DFT results

InGaZnO4 (amorphous, quench rate = 270 K/ps), Ga atom (bonded to 4 O; 3.13 Å from the defect) at interstitial H (charge +1; as a hydroxyl; nearest metals Ga at 2.4 Å, In at 2.6 Å, In at 2.8 Å, Zn at 2.9 Å and Ga at 3.1 Å) | r2SCAN meta-GGA (remark: such values missed their lab check; a learned potential made the glass) | ⁷¹Ga NMR quadrupolar coupling parameter C_Q: 28.8 MHz | asymmetry parameter η of the electric field gradient tensor: 0.47